Calculated properties

Task: estimate the r²SCAN+rVV10 result for triclinic C18H16N14O2Zn in P-1.
Answer: electron effective mass m_n* (density of states) 4.8 m₀, electron effective density of states (Nc) at 300 K 2.6e+20 cm⁻³, E_CB2 − E_CB1 0.23 eV, hole effective mass m_p* 5.1 m₀, m_dh* 9.1 m₀ and effective density of states for holes at T = 300 K 6.9e+20 cm⁻³